We ran HSE06 on Mo5NbTaP7 (#156) and found that its N(E) within ~0.4 eV of E_F is 0.354 states/eV per atom.

We ran v2-sregTM on PtAu2Zn (P4/mmm) and found that its N(E) within ~0.4 eV of E_F is 0.190 states/eV per atom.

When La3LuO6 (R-3) is calculated with HSE06, the calculated largest gap near E_F is 5.333 eV and the calculated energy separation between the highest filled and lowest empty states is 5.333 eV.

We ran r2SCAN on a Ca-on-La substitution in Al4NiLa2Ge2 (#139) (1-in-8 replacement) and found that its N(E) within ~0.4 eV of E_F is 0.415 states/eV per atom.

We ran r2SCAN on Pd3Pt4Sb (#12) and found that its N(E) within ~0.4 eV of E_F is 0.945 states/eV per atom.

We ran vdW-DF3-opt2 on a neutral O vacancy (site 5 of 5) in a sheet of B2S2O9 (52-atom simulation cell) (remark: doubtful) and found that its IP is 8.9 eV.

We ran MS1 on ZrRb2BrCl5 (#107) and found that its ΔE_mix vs. Fm-3m Rb2ZrBr6 and Fm-3m Rb2ZrCl6 is 1.867 meV/atom.

When the (11-20) face of Zn2MgSrSi2 (#164) (8.4 Å thick) is calculated with WC, the work function is 3.4 eV.

When the (1 0 0) face of Ga2Pd6Sc (#12) (7.6 Å thick) is calculated with r2SCAN, the mean nearest-neighbor separation is 2.561 Å, the geometric slab thickness excluding atomic radii is 6.609 Å and the shortest interatomic distance is 2.533 Å.

When the (11-20) face of AlCoIr2 (#156) (4.1 Å thick) is calculated with MACE-MPA-0 (machine-learned potential), the surface energy γ is 2.2 J m⁻².

We ran SG4 on CsLaSeTe (#160) and found that its volume per atom is 38 A^3/atom.

When a Pb-on-In substitution (site 1 of 2) in In3NiSc4 (#123) (1-in-12 replacement) is calculated with BLYP, the N(E) within ~0.4 eV of E_F is 0.799 states/eV per atom and the max. atomic spin moment m_s is 0.001 μ_B.

When an isolated sheet of ZrHf2S3Se3 (#157) (1L) is calculated with rev-vdW-DF2 (remark: doubtful), the IP is 6.1 eV.

We ran optPBE-vdW on the (1 1 0) face of Cs5HF4 (#87) (20.1 Å thick) and found that its calculated direct band gap is 2.324 eV.

We ran TASK on the (110) surface of In2SnSe (I-42d) (4.5 Å film) and found that its calculated E_g is 1.9 eV.

When an Au-on-Ag substitution (4-fold site) in Al4ZnAg3Sr2 (#21) (1-in-9 replacement) is calculated with PBEsol, the substitution energy E_sub is -0.9 eV.

When the (110) surface of LaYAl2 (P4/mmm) (10.3 Å film) is calculated with LDA, the N(E) within ~0.2 eV of E_F is 0.661 states/eV per atom.

When the (001) surface of Pb5Se4Te (I4/mmm) (15.4 Å film) is calculated with BEEF-vdW, the IP is 4.5 eV.

When Ru substituting for Ca in CaWO4 (I41/a) (1 in 8) is calculated with optPBE-vdW, the calculated energy separation between the highest filled and lowest empty states is 0.442 eV.

We ran HSE06 on a Ti-on-Sc substitution (8-fold site) in GaZn2Sc3 (#164) (1-in-18 replacement) and found that its N(E) within ~0.4 eV of E_F is 0.491 states/eV per atom.

We ran LDA on In2NbTa5 (#139) (remark: doubtful: it includes the strain energy of another functional's geometry) and found that its ΔE_mix vs. P4/mmm Ta3In and P4/mmm Nb3In is 7.028 meV/atom.

We ran HSE06 on the (1 1 0) face of CsBr2 (#139) (10.3 Å thick) and found that its IP is 6.3 eV.

When As substituting for Si in TiPdSi (Pnma) (1 in 16) is calculated with HSE06, the calculated energy separation between the highest filled and lowest empty states is 0.000 eV.

When Ni substituting for Cu in Ba2CuO2F (R-3m) (1 in 7) is calculated with HSE06, the cell spin magnetic moment is 1 μ_B and the max. atomic spin moment m_s is 0.963 μ_B.

We ran PBEsol on the (1 1 0) face of AuNiTi2 (#99) (4.5 Å thick) and found that its surface energy γ is 1.8 J m⁻².

We ran mBEEF on an isolated sheet of Zr2SSe3 (#31) (1L) and found that its conduction band minimum below the vacuum level is 5.3 eV.

We ran r2SCAN on a neutral Sc vacancy in spinel MgSc2Se4 (Fd-3m) (28-atom cell) (remark: doubtful: the cell, or its vacuum, may be too small for this result) and found that its mean outward NN displacement Δr around the defect is 0.186 Å and its maximum displacement of a host atom from its unrelaxed position is 0.802 Å.

When a neutral Ga vacancy in Al2GaP3 (#186) (36-atom simulation cell) is calculated with CAM-B3LYP (remark: doubtful: the moment doesn't fit the electron count, so bands are partly filled on this k-mesh), the calculated largest gap near E_F is 1.105 eV, the calculated energy separation between the highest filled and lowest empty states is 0.000 eV, the cell spin magnetic moment is 1.5 μ_B and the max. atomic spin moment m_s is 0.343 μ_B.

We ran PBEsol on the (1 0 1) face of Al4Ru5W (#123) (11.7 Å thick) and found that its calculated E_g is 0.0 eV.

We ran r2SCAN+D3(BJ) on a neutral S vacancy (site 2 of 4) in Pt2SnS4Se2 (#156) (36-atom host supercell, chemical potentials taken from the elemental phases) and found that its defect formation energy is 2.2 eV.

When famatinite Cu3SbS4 (I-42m) is calculated with HSE06, the N(E) within ~0.4 eV of E_F is 0.010 states/eV per atom.

We ran r2SCAN on a H-on-O substitution (site 7 of 7) in Mo2Zn3O9 (#11) (1-in-18 replacement) (remark: doubtful: two programs disagree under PBEsol) and found that its max. atomic spin moment m_s is 0.452 μ_B.